{"compound": "Hf/Al(100) (single adatom)", "method": "transition-state theory on PBEsol with r2SCAN+rVV10's prefactor", "remark": "the same calculation in r2SCAN+rVV10 missed its lab check on barriers; the prefactor is assumed, and may be tenfold off", "rate constant kex(25 °C) per path for exchange with a surface atom [s⁻¹]": 4.4e+09, "rate constant kex(100 °C) per path for exchange with a surface atom [s⁻¹]": 1.6e+10, "rate constant kex(250 °C) per path for exchange with a surface atom [s⁻¹]": 6.8e+10}
{"compound": "a single V adatom on Cu(100)", "method": "transition-state theory on r2SCAN+rVV10", "remark": "this method missed its lab check on barriers; the prefactor is assumed, and may be tenfold off", "rate constant kex(25 °C) per path for exchange with a surface atom [s⁻¹]": 0.00021, "rate constant kex(100 °C) per path for exchange with a surface atom [s⁻¹]": 0.38, "rate constant kex(250 °C) per path for exchange with a surface atom [s⁻¹]": 1900, "rate constant kex(400 °C) per path for exchange with a surface atom [s⁻¹]": 220000}
{"compound": "a single Si adatom on Ag(100)", "method": "transition-state theory on PBEsol with r2SCAN+rVV10's prefactor", "remark": "the same calculation in r2SCAN+rVV10 missed its lab check on barriers; the prefactor is assumed, and may be tenfold off", "rate constant kex(25 °C) per path for exchange with a surface atom [s⁻¹]": 130000, "rate constant kex(100 °C) per path for exchange with a surface atom [s⁻¹]": 4.3e+06, "rate constant kex(250 °C) per path for exchange with a surface atom [s⁻¹]": 2.4e+08, "rate constant kex(400 °C) per path for exchange with a surface atom [s⁻¹]": 2.3e+09}
{"compound": "Cu/Au(100) (single adatom)", "method": "transition-state theory on RPBE with r2SCAN+rVV10's prefactor", "remark": "the same calculation in r2SCAN+rVV10 missed its lab check on barriers; the prefactor is assumed, and may be tenfold off", "rate constant kex(25 °C) per path for exchange with a surface atom [s⁻¹]": 2.5e+09, "rate constant kex(100 °C) per path for exchange with a surface atom [s⁻¹]": 1.1e+10, "rate constant kex(250 °C) per path for exchange with a surface atom [s⁻¹]": 6.2e+10, "rate constant kex(400 °C) per path for exchange with a surface atom [s⁻¹]": 1.6e+11}
{"compound": "a single W adatom on Rh(110)", "method": "transition-state theory on PBEsol", "remark": "the same calculation in r2SCAN+rVV10 missed its lab check on barriers; the adatom is metastable, as it's lower once it enters or rearranges the surface", "rate constant kex(25 °C) per path for exchange with a surface atom [s⁻¹]": 43000, "rate constant kex(100 °C) per path for exchange with a surface atom [s⁻¹]": 1.5e+06, "rate constant kex(250 °C) per path for exchange with a surface atom [s⁻¹]": 8.4e+07, "rate constant kex(400 °C) per path for exchange with a surface atom [s⁻¹]": 7.9e+08}
{"compound": "Ge/W(100) (single adatom)", "method": "transition-state theory on RPBE with r2SCAN+rVV10's prefactor", "remark": "the same calculation in r2SCAN+rVV10 missed its lab check on barriers; the prefactor is assumed, and may be tenfold off", "rate constant kex(25 °C) per path for exchange with a surface atom [s⁻¹]": 3.5e-20, "rate constant kex(100 °C) per path for exchange with a surface atom [s⁻¹]": 1e-13, "rate constant kex(250 °C) per path for exchange with a surface atom [s⁻¹]": 2.5e-06, "rate constant kex(400 °C) per path for exchange with a surface atom [s⁻¹]": 0.031}
{"compound": "Ni/Mo(211) (single adatom)", "method": "transition-state theory on RPBE with r2SCAN+rVV10's prefactor", "remark": "the same calculation in r2SCAN+rVV10 missed its lab check on barriers; the prefactor is assumed, and may be tenfold off", "rate constant kex(25 °C) per path for exchange with a surface atom [s⁻¹]": 7.7e-13, "rate constant kex(100 °C) per path for exchange with a surface atom [s⁻¹]": 6.9e-08, "rate constant kex(250 °C) per path for exchange with a surface atom [s⁻¹]": 0.030, "rate constant kex(400 °C) per path for exchange with a surface atom [s⁻¹]": 41}
{"compound": "Zr/Pd(100) (single adatom)", "method": "transition-state theory on RPBE with PBEsol's prefactor", "remark": "the same calculation in r2SCAN+rVV10 missed its lab check on barriers; the program warned about an electronic state; the slab's magnetism may be an artefact; the prefactor is assumed, and may be tenfold off", "rate constant kex(25 °C) per path for exchange with a surface atom [s⁻¹]": 1.3e+06, "rate constant kex(100 °C) per path for exchange with a surface atom [s⁻¹]": 2.5e+07, "rate constant kex(250 °C) per path for exchange with a surface atom [s⁻¹]": 7e+08, "rate constant kex(400 °C) per path for exchange with a surface atom [s⁻¹]": 4.5e+09}